Simulation summary

Na₂Sb₂(C₂O₄)F₆ (C2/c); r²SCAN; mean Bader basin volume (Na) 8.4 Å³; mean Bader basin volume (Sb) 18.4 Å³; mean Bader basin volume (C) 5.2 Å³; mean Bader basin volume (O) 16.0 Å³; mean Bader basin volume (F) 15.6 Å³
ScZrFeCo (F4̄3m); r²SCAN; elastic constant (C11) 229 GPa; elastic constant (C12) 55.3 GPa; elastic constant (C44) 55.4 GPa
NbNi₅Zn₂ (I4/mmm); r²SCAN; quadrupole coupling size (Zn) 5.83 MHz; highest NQR line (Zn) 1.75 MHz
CaNi (R3̄m); r2SCAN+rVV10; reflectance (450 nm) 48 %; reflectance (550 nm) 42 %; reflectance (633 nm) 43 %; reflectance (650 nm) 44 %
tungsten(VI) oxide (Pnma); HSE; calculated least direct gap 2.10 eV; calculated band gap with spin-orbit coupling 1.95 eV; calculated least direct gap with spin-orbit coupling 1.96 eV [lab value: WO3 (P21/c): smallest direct gap = 3.5 eV (direct optical gap, photoelectrochemical), band gap = 2.72 eV]
V₃Mn₂Fe (P4/mmm); r2SCAN + SOC; magnetic anisotropy constant 0.095 MJ/m³; magnetic anisotropy energy 0.0078 meV per magnetic atom; spin magnetisation 0.17 T
Hf4ZrN4 (I4/m); r²SCAN; width of hyperbolic range 0.00 eV; mean interband ε2 from 800 to 2500 nm 39
Ba₅Ge₂Si (I4/mcm); r²SCAN; absorption of a small sphere in water (400 to 700 nm) 18 μm²/μm³; absorption of a small sphere in water (700 to 1350 nm) 4.9 μm²/μm³
Ca₂AuBi (P4/mmm); r2SCAN+rVV10; reflectance (450 nm) 47 %; reflectance (550 nm) 59 %; reflectance (633 nm) 67 %; reflectance (650 nm) 69 %
beryllium telluride (R3̄m); r2SCAN+rVV10; mean electron effective mass 0.37 electron masses
Pd₂Hg₅ (P4/mbm); r²SCAN; plasma frequency 5.31 eV; rms Fermi velocity 7.09 ×10⁵ m/s; resistivity times mean free path 13.8 ×10⁻¹⁶ Ω m²; lowest plasma frequency 5.21 eV; highest plasma frequency 5.36 eV; resistivity times mean free path along best axis 12.5 ×10⁻¹⁶ Ω m²
Sn(HF₂)F₃ (C2/c); r2SCAN+rVV10; volume 12.0 Å³ per atom
PdGeSbO6 (C2/c); r²SCAN; site moments (Pd) 0.63 μB
SrIrGa (P4/nmm); r²SCAN; mean Bader basin volume (Sr) 22.2 Å³; mean Bader basin volume (Ir) 23.2 Å³; mean Bader basin volume (Ga) 26.1 Å³
MgZr₄Ir₅ (P4/mmm); r²SCAN (remark: metallic, and in good metals electrons carry most of the heat); bulk over shear modulus 5.15; longitudinal sound speed 4.25 km/s; transverse sound speed 1.67 km/s; mean sound speed 1.89 km/s; Debye temperature 218 K; minimum lattice thermal conductivity 0.63 W/(m K)
cobalt monophosphide (Cmc2₁); r²SCAN; net magnetic moment 0.00 μB per atom